* TiN(100) (clean surface), C atom (bonded to 3 H and Si; one of 2 alike) of intact adsorbed SiMe2(NMe2)2, coverage 0.86 per nm²: RPBE ΔSCF on r²SCAN+rVV10 geometries (remark: its lab check passed, but had no case like this; the hole is probably overscreened in this small cell) C 1s XPS peak position on a Fermi-referenced binding-energy scale calibrated with one measured line 285.80 eV
* Si(100)-(2×1), with one H on each dimer atom, C atom (in C2HF3O2; bonded to 2 O and C, and to Si of the surface) of reacted CF3COOH (inserted into a surface Si-Si bond), coverage 0.85 per nm²: HSE06 ΔSCF on r²SCAN+rVV10 geometries (remark: other products may be lower) binding energy E_b of the carbon 1s level with respect to the vacuum level of the surface without adsorbates (calibrated to one measured line) 292.62 eV
* bare NiAl(110), C atom (bonded to 3 H and N) of intact adsorbed MeNH2, coverage 1.08 per nm²: RPBE ΔSCF on r²SCAN+rVV10 geometries (remark: its lab check passed, but had no case like this) C 1s XPS peak position on a Fermi-referenced binding-energy scale calibrated with one measured line 286.24 eV
* α-cristobalite SiO2(101) with 4.9 Q³ silanols/nm², C atom (in C2H6AlO3; bonded to 2 H, O and Al) of the adsorbed product of the step O-AlMe2* + O3 → O-AlMe(CH2-OOOH)* (earlier: AlMe3 monomer binds at O-H and loses Me as CH4), coverage 0.61 per nm²: PBEsol ΔSCF on r²SCAN+rVV10 geometries (remark: its lab check passed, but had no case like this; the product may have lower forms) binding energy E_b of the carbon 1s level with respect to the vacuum level of the surface without adsorbates (calibrated to one measured line) 290.75 eV
* clean W(110), C atom (in CH3Ga; bonded to 3 H and Ga) of reacted GaMe3 (split into CH3Ga (on W) and 2 × CH3 (on W)), coverage 0.88 per nm²: r²SCAN ΔSCF on r²SCAN+rVV10 geometries (remark: its lab check passed, but had no case like this; other products may be lower) C 1s XPS peak position on a Fermi-referenced binding-energy scale calibrated with one measured line 283.58 eV
* hydroxylated (-111) surface of monoclinic HfO2 with 2.3 terminal and 2.3 bridging OH groups per nm², C atom (bonded to 2 H, N and C) of intact adsorbed BuNH2, coverage 0.76 per nm²: PBEsol ΔSCF on r²SCAN+rVV10 geometries (remark: its lab check passed, but had no case like this) binding energy E_b of the carbon 1s level with respect to the vacuum level of the surface without adsorbates (calibrated to one measured line) 291.01 eV
* bare RuAl(110), C atom (bonded to 3 H, and to Al and 2 Ru of the surface) of intact adsorbed CH3, coverage 1.00 per nm²: RPBE ΔSCF on r²SCAN+rVV10 geometries (remark: its lab check passed, but had no case like this) C 1s XPS peak position on a Fermi-referenced binding-energy scale calibrated with one measured line 284.14 eV
* bare C54-TiSi2(001), C atom (bonded to 3 H and Si; one of 3 alike) of intact adsorbed SiHMe3, coverage 0.64 per nm²: PBEsol ΔSCF on r²SCAN+rVV10 geometries (remark: its lab check passed, but had no case like this; the thin slab distorts; the surface is metastable, as it has a lower form; at best metastable, as a reacted form is lower; the hole is probably overscreened in this small cell) C 1s XPS peak position on a Fermi-referenced binding-energy scale calibrated with one measured line 284.97 eV
* clean Rh(111), C atom (bonded to 3 H and Si; C-Si 1.89 Å) of intact adsorbed SiMe3(NHSiMe3), coverage 1.01 per nm²: r²SCAN ΔSCF on r²SCAN+rVV10 geometries (remark: its lab check passed, but had no case like this; at best metastable, as a reacted form is lower) C 1s XPS peak position on a Fermi-referenced binding-energy scale calibrated with one measured line 283.31 eV
* bare α-Al2O3 (0001) substrate, C atom (in C2H5; bonded to 2 H and C, and to Al of the surface) of reacted ZnEt2 (split into C2H5Zn (on O) and C2H5 (on Al)), coverage 0.73 per nm²: PBEsol ΔSCF on r²SCAN+rVV10 geometries (remark: its lab check passed, but had no case like this; other products may be lower) binding energy E_b of the carbon 1s level with respect to the vacuum level of the surface without adsorbates (calibrated to one measured line) 287.90 eV
* clean Mo(110), C atom (bonded to H and 2 C, and to Mo of the surface; one of 2 alike) of intact adsorbed Pt(MeCp)Me3, coverage 0.89 per nm²: PBEsol ΔSCF on r²SCAN+rVV10 geometries (remark: its lab check passed, but had no case like this; partly dissociated, with a bond stretched by over 18%) C 1s XPS peak position on a Fermi-referenced binding-energy scale calibrated with one measured line 283.70 eV
* diamond(100)-(2×1), with one H on each dimer atom, surface C atom (bonded to 4 C; 1.8 Å below the surface's top heavy atom; one of 8 alike): r²SCAN ΔSCF on r²SCAN+rVV10 geometries C 1s CEBE (vs. vacuum, calibrated to one measured line) 287.98 eV
* Si-terminated bare CoSi2(111) surface (outermost trilayer Si-Co-Si), C atom (bonded to 3 H and C; C-C 1.48 Å) of intact adsorbed acetylacetone (enol), coverage 0.91 per nm²: r²SCAN ΔSCF on r²SCAN+rVV10 geometries (remark: its lab check passed, but had no case like this) C 1s XPS peak position on a Fermi-referenced binding-energy scale calibrated with one measured line 285.17 eV
* gaseous bis(dimethylamino)silane (SiH2(NMe2)2), C atom (bonded to 3 H and N; one of 4 alike), isolated molecule: r²SCAN ΔSCF on r²SCAN+rVV10 geometries C 1s CEBE (vs. vacuum, calibrated to one measured line) 291.26 eV, ΔE_B(C 1s) relative to C bound to 4 H in CH4(g) 0.42 eV, initial-state component of the C 1s binding energy shift with respect to C coordinated by 4 H atoms in gaseous CH4 1.09 eV, final-state effect on the C 1s core-electron binding energy shift from C bonded to 4 H in gaseous CH4 -0.67 eV
* Si0.5Ge0.5(100)(2×1) surface with one hydrogen atom bonded to each end of every dimer, C atom (in C5H3F6O2; bonded to 3 F and C; one of 2 alike) of reacted hexafluoroacetylacetone (enol) (turned into C5H3F6O2 (with H from the slab, on Si)), coverage 0.82 per nm²: r²SCAN ΔSCF on r²SCAN+rVV10 geometries (remark: its lab check passed, but had no case like this; one random arrangement of the alloy; other products may be lower) binding energy E_b of the carbon 1s level with respect to the vacuum level of the surface without adsorbates (calibrated to one measured line) 297.02 eV
* bare Co(0001), C atom (bonded to 3 H and C) of intact adsorbed EtSH, coverage 1.19 per nm²: RPBE ΔSCF on r²SCAN+rVV10 geometries (remark: its lab check passed, but had no case like this; at best metastable, as a reacted form is lower; the hole is probably overscreened in this small cell) C 1s XPS peak position on a Fermi-referenced binding-energy scale calibrated with one measured line 285.34 eV
* (0001)-oriented hexagonal La2O3 with a hydroxylated surface carrying 10.0 OH sites per nm², C atom (in C2H5S; bonded to 2 H, C and S) of reacted EtSH (split into C2H5S (on La) and H (on O)), coverage 0.83 per nm²: HSE06 ΔSCF on r²SCAN+rVV10 geometries (remark: its lab check passed, but had no case like this; one of several forms of this termination; the surface is metastable, as it has a lower form; other products may be lower; a little less sure, as it converged slowly) binding energy E_b of the carbon 1s level with respect to the vacuum level of the surface without adsorbates (calibrated to one measured line) 289.09 eV
* clean Ru(0001), C atom (in C5H5; bonded to H and 2 C, and to 2 Ru of the surface) of the adsorbed product of the step RuCp2 → Ru(C5H5)* + C5H5*, coverage 0.99 per nm²: r²SCAN ΔSCF on r²SCAN+rVV10 geometries (remark: its lab check passed, but had no case like this; the product may have lower forms) C 1s XPS peak position on a Fermi-referenced binding-energy scale calibrated with one measured line 284.50 eV
* clean Ir(111), C atom (bonded to 3 H and N; one of 8 alike) of intact adsorbed Sn(NMe2)4, coverage 0.98 per nm²: RPBE ΔSCF on r²SCAN+rVV10 geometries (remark: its lab check passed, but had no case like this; partly dissociated, with a bond stretched by over 18%; at best metastable, as a reacted form is lower; a charge-transfer final state, so the main line may lie higher) C 1s XPS peak position on a Fermi-referenced binding-energy scale calibrated with one measured line 285.05 eV
* bare cubic TaN(100), distorted, C atom (bonded to 3 H and Si; one of 3 alike) of intact adsorbed SiMe3(NMe2), coverage 0.65 per nm²: r²SCAN ΔSCF on r²SCAN+rVV10 geometries (remark: its lab check passed, but had no case like this; the thin slab distorts; the surface is metastable, as it has a lower form; the slab is probably too thin, so it may be 0.4 eV off; at best metastable, as a reacted form is lower; the hole is probably overscreened in this small cell) C 1s XPS peak position on a Fermi-referenced binding-energy scale calibrated with one measured line 285.51 eV
* clean Cu(111), C atom (bonded to F and 2 C, and to Cu of the surface; one of 2 alike) of intact adsorbed hexafluorobutadiene, coverage 1.14 per nm²: r²SCAN ΔSCF on r²SCAN+rVV10 geometries (remark: its lab check passed, but had no case like this) C 1s XPS peak position on a Fermi-referenced binding-energy scale calibrated with one measured line 286.25 eV
* monoclinic ZrO2(-111) hydroxylated to 4.5 bridged OH groups/nm², C atom (in C3H9Si; bonded to 3 H and Si; one of 3 alike) of the adsorbed product of the step O-H* + SiMe3(NMe2) → O-SiMe3* + HNMe2, coverage 0.75 per nm²: r²SCAN ΔSCF on r²SCAN+rVV10 geometries (remark: its lab check passed, but had no case like this; the product may have lower forms) binding energy E_b of the carbon 1s level with respect to the vacuum level of the surface without adsorbates (calibrated to one measured line) 288.91 eV
* amorphous Si3N4 (NH2: 4.3 nm⁻², NH: 4.3 nm⁻²), C atom (in C3H9Si; bonded to 3 H and Si; one of 3 alike) of reacted SiHMe3 (split into C3H9Si (on N) and H (on Si)), coverage 0.86 per nm²: r²SCAN ΔSCF on r²SCAN+rVV10 geometries (remark: its lab check passed, but had no case like this; one small patch, and a learned potential made the glass; the surface is metastable, as it has a lower form; other products may be lower) binding energy E_b of the carbon 1s level with respect to the vacuum level of the surface without adsorbates (calibrated to one measured line) 288.61 eV
* gaseous (benzene)(1,3-cyclohexadiene)ruthenium (Ru(C6H6)(chd)), C atom (bonded to H, 2 C and Ru; C-C 1.42 to 1.43 Å, C-Ru 2.13 Å; one of 2 alike), isolated molecule: HSE06 ΔSCF on r²SCAN+rVV10 geometries (remark: its lab check passed, but lacked some of these elements) C 1s CEBE (vs. vacuum, calibrated to one measured line) 289.72 eV, ΔE_B(C 1s) relative to C bound to 4 H in CH4(g) -1.12 eV